DFT results

According to DFT-r2SCAN, the (001) face of Hf2Zn (I4/mmm, tetragonal) (remark: on the Hf side of (001), with the saddle 0.25 eV below the gas) has a barrier to splitting gaseous H2 in r2SCAN of 0 eV. According to DFT-r2SCAN, Zr4FePt (I422, tetragonal) has a shear modulus of 21 GPa and a Young's modulus of 58 GPa.